Calculated properties

LiZnBO₃ [P-1, No. 2], Si-for-B substitution (site 2 of 2), on 1 of 8 sublattice sites by hybrid DFT (HSE06) => calculated widest gap near the Fermi level 4.919 eV, calculated gap between filled and empty levels 0.000 eV
Sc2In3N5 [R3m], neutral Sc vacancy (site 2 of 2), 30-atom cell by DFT (r2SCAN) => mean outward shift of the defect site's first shell of neighbours 0.304 Å, largest shift of a host atom 0.354 Å
Mg₂AgInSe₄ [I-42m, No. 121] by hybrid DFT (HSE06) => volume 27 Å³ per atom
KYTe₂ [R-3m, No. 166], I-for-Te substitution, on 1 of 14 sublattice sites by revTPSS (remark: doubtful: it includes the strain energy of another functional's geometry) => substitution energy 0.5 eV
Ni8Al [I4/mmm] by EAM (force field) => volume 11 Å³ per atom
VRuCoNi [Pmmm, No. 47] by DFT (r2SCAN) (remark: doubtful) => density of states within about 0.4 eV of the Fermi level 0.657 states/eV per atom, spin polarisation near the Fermi level -33.30 %, largest spin moment on one atom 1.631 μB
Mg₄Pd₃Au(11-20) slab [R-3m, No. 166], d_slab = 9.0 Å by DFT (r2SCAN) => density of states within about 0.2 eV of the Fermi level 0.356 states/eV per atom
MgLa₂Au₃Ga₄ [P-4m2, No. 115], neutral C interstitial, 30-atom supercell, referenced to the pure elements by BEEF-vdW (remark: doubtful: it includes the strain energy of another functional's geometry) => formation energy 1.8 eV
CaYAgAl [F-43m, No. 216], neutral Al on the Ag site, cell size N_atoms = 32 by HSE12 => density of states within about 0.4 eV of the Fermi level 0.369 states/eV per atom
beta1-Cu₃Al [Fm-3m, No. 225] by r²SCAN+D3(BJ)-ATM => density of states within about 0.4 eV of the Fermi level 0.262 states/eV per atom
SnGeSeTe [R3m], (11-20) surface, 8.4 Å film by HSE06@PBE => electron affinity 3.9 eV
B8 AlP, neutral P on the Al site, supercell of 72 atoms, under phosphorus-rich conditions by WC (remark: doubtful: it includes the strain energy of another functional's geometry) => formation energy 0.5 eV